| formula | system | theory | remark | distance from the attacked Si to the leaving C [Å] | distance from the attacked Si to the molecule's attacking H [Å] | distance from the molecule's attacking H to the transferred H [Å] | distance from the leaving C to the transferred H [Å] |
|---|---|---|---|---|---|---|---|
| hydrogenated amorphous silicon carbonitride (a-SiCN:H, 39 at.% H, Si$_{36}$N$_{22}$C$_{28}$H$_{54}$ cell) | reaction Si-C + H2 → Si-H + H-C of one molecule with one Si-C bond, at one 1.85 Å bond picked as typical, with the attacked Si bonded to 1 H, 1 N and 2 C, and the leaving C to 1 H and 3 Si at angles of 106°, 110° and 116° to the bond, in the product | r2SCAN+rVV10 | the glass is a bond-switching model | 2.89 | 1.48 | 2.07 | 1.08 |